First-principles data

a-HfO₂ slab with 6.7 surface OH per nm², reaction [C8H17S]* + HfCp(NMe2)3 → NMe2* + [C8H17S]Hf(C5H5)(NMe2)2 (HfCp(NMe2)3 = (cyclopentadienyl)tris(dimethylamido)hafnium) at a full inhibitor layer of 1-octanethiol (bound by OctSH + OH* → C8H17S* + H2O; 4.2 per nm²), less one molecule per cell,, in-plane cell area 1.19 nm², pressure of the gas 10 Pa by transition-state theory on r²SCAN+rVV10 (remark: not checked against measurements; from a constrained structure, not a true saddle; one patch of a glass that a learned potential made; with estimated vibrations) -> Arrhenius activation energy of the reaction from the adsorbed state at 250 °C 1.26 eV, log10 of the prefactor of the reaction from the adsorbed state in s⁻¹ at 250 °C 8.1, log10 of the surface reaction rate constant relative to the adsorbed state, k in s⁻¹, T = 250 °C -4.0, log10 of the back-reaction rate constant in s⁻¹ at 250 °C 4.7, decadic logarithm of the reaction probability per incident molecule at 250 °C -15.5